compound & space group & system & functional & remark & surface energy [J/m^2] & expt. \\
\hline
ferric oxide(0001) surface & R$\bar{3}$c & 8.9 Å thick & PBE & - & 1.1 & Fe2O3 (R-3c): mean surface energy 1.35 J/m² (300 K) \\
rock-salt NaF & Fm-3m & (001) surface, 7.0 Å film & PBEsol & - & 0.3 & - \\
AlGaN$_{2}$(100) surface & Pmn2$_{1}$ & 6.3 Å thick & PBEsol & - & 2.1 & - \\
MoAs2 & C2/m & (100) surface, 11.9 Å film & r2SCAN & doubtful: it includes the strain energy of another functional's geometry & 1.2 & - \\
BaTeS2 & P-421m & (100) surface, 14.4 Å film & r2SCAN & - & 0.4 & - \\
disilicon dinitride oxide(010) surface & Cmc2$_{1}$ & 8.3 Å thick & PBEsol & - & 2.2 & - \\
orthorhombic tridymite (silica) & C222$_{1}$ & (110) facet, 4.4 Å thick & MACE-MPA-0+D3(BJ) (machine-learned potential) & - & 0.7 & SiO2 (amorphous): mean surface energy 0.27 J/m² (surface enthalpy) \\
B1 hafnium nitride(001) surface & - & 6.7 Å thick & PBEsol & - & 1.7 & - \\
tantalum pentoxide(010) surface & Pmmn & 19.7 Å thick & PBEsol & doubtful: it includes the strain energy of another functional's geometry & 0.9 & - \\
Al$_{2}$NiCo(001) surface & P2$_{1}$ & 13.7 Å thick & MACE-MPA-0 (machine-learned potential) & - & 2.5 & - \\
wurtzite indium arsenide(10$\bar{1}$0) surface & P6$_{3}$mc & 15.1 Å thick & RPBE & doubtful: it includes the strain energy of another functional's geometry & 0.3 & InAs (F-43m): surface energy 0.43 J/m² (single crystal, (110) face, indentation) \\
TiZrSi$_{2}$(010) surface & Pmn2$_{1}$ & 20.3 Å thick & PW91 & doubtful: it includes the strain energy of another functional's geometry & 2.4 & - \\
Cd3SSeTe(100) & Imm2, #44 & thickness t = 8.9 Å & PBE & - & 0.2 & - \\
NbHfC$_{2}$(11$\bar{2}$0) surface & P$\bar{6}$m2 & 4.8 Å thick & PET-MAD-S 1.6 (machine-learned potential) & - & 3.6 & - \\
zinc-blende BP & F-43m & (110) surface, 9.6 Å film & PBE & - & 1.9 & - \\
TiSiC2 & P63mc & (10-10) surface, 11.1 Å film & PBE & - & 1.7 & - \\
CrNb$_{4}$N$_{5}$(001) surface & I4/mmm & 11.0 Å thick & r2SCAN & not the ground state; doubtful: it includes the strain energy of another functional's geometry & 1.1 & - \\
yttrium oxytelluride(100) surface & I4/mmm & 7.8 Å thick & r2SCAN & doubtful: it includes the strain energy of another functional's geometry & 1.2 & - \\
Ni$_{2}$FeMn(110) surface & P4mm & 3.5 Å thick & PBE & - & 2.1 & - \\
CaC2-type barium peroxide(001) surface & - & 10.4 Å thick & PET-MAD-S 1.6 (machine-learned potential) & - & 0.3 & - \\
hafnium titanate(100) surface & C2 & 7.3 Å thick & MACE-MPA-0+D3(BJ) (machine-learned potential) & - & 1.2 & - \\
Nb$_{2}$CrCN$_{2}$(010) surface & Imm2 & 4.3 Å thick & PBEsol & - & 1.3 & - \\
ferroelectric lithium niobate(11$\bar{2}$0) surface & R3c & 10.4 Å thick & LDA & doubtful: it includes the strain energy of another functional's geometry & 1.5 & - \\
TaSTe(001) surface & I$\bar{4}$m2 & 15.7 Å thick & PET-OMAD-S (machine-learned potential) & doubtful & 0.5 & - \\